We ran r2SCAN+rVV10 on LaSn2Se4 (space group Cmcm) and found that its colour CIELAB (L*) is 72, its colour CIELAB (a*) is -5, its colour CIELAB (b*) is 0.00 and its colour CIELAB (C*) is 5.